Calculated properties

* B1 barium sulphide: MACE-MPA-0 (machine-learned potential) B0 44 GPa [experiment: bulk modulus 55.1 GPa (powder, isothermal, pressure derivative assumed 5.5, static compression)]